DFT results

We ran HISS on an N dangling bond (backed by two Ga and one Al) with Se in place of the N near the interface of Al2O3 on Al0.25Ga0.75N(0001) (N-face Al0.25Ga0.75N(000-1)/Al2O3, interface no. 2, 1.3 Å on the Al0.25Ga0.75N side) (remark: one site in one model; not checked against measurements) and found that its passivation reaction energy (negative if exothermic) exchanging atoms with trigonal Se and N2 molecules (Fermi level at mid-gap of Al0.25Ga0.75N) is -0.90 eV.

We ran HISS on a substitutional Se on the site of a threefold N with three Ga neighbours, near an interface of Si3N4 on polar GaN (N-face GaN(000-1)/Si3N4, interface no. 2, 1.0 Å on the GaN side) (remark: one site in one model; not checked against measurements) and found that its passivation reaction energy (negative if exothermic) exchanging atoms with trigonal Se and N2 molecules (Fermi level at mid-gap of GaN) is -0.57 eV.